1. Ga₃CaGe (Cm): DFT (PBEsol) bulk modulus K 56 GPa
2. NiRu₂ (I4/mmm): DFT (PBEsol) bulk modulus K 288 GPa
3. ScS (P63/mmc): r2SCAN meta-GGA bulk modulus K 104 GPa
4. Zn₂CuY₃ (P4/mmm): HSE06 hybrid DFT bulk modulus K 63 GPa